Computed values

* Q³ α-cristobalite SiO2(101) surface (4.9 SiOH nm⁻²), band of the bend of OH bonded to Si (mixed with the Si-O stretch of OH bonded to Si; one mode per cell) at the reacting site after the step O-HfCl3* + H2S → O-HfCl2(SH)* + HCl (earlier: HfCl4 binds at O-H and loses Cl as HCl), 1.6 nm² supercell: r2SCAN+rVV10 (remark: such values missed their lab check in r2SCAN+rVV10; the product may have lower forms) harmonic wavenumber 1015 cm^-1